the gas-phase reaction SiH3N(CH3)2 + HI → SiH2IN(CH3)2 + H2 was studied in transition-state theory with Eckart tunneling on PW6B95-D3(BJ)//ωB97X-D3(BJ) (remark: the same calculation in ωB97M-V missed its lab check on rates), where its log10 of the rate constant in cm³ molecule⁻¹ s⁻¹ (100 °C, high-pressure limit) equals -27.4, its log10 of the rate constant in cm³ molecule⁻¹ s⁻¹ (200 °C, high-pressure limit) equals -24.4, its log10 of the rate constant in cm³ molecule⁻¹ s⁻¹ (300 °C, high-pressure limit) equals -22.5 and its log10 of the rate constant in cm³ molecule⁻¹ s⁻¹ (400 °C, high-pressure limit) equals -21.1.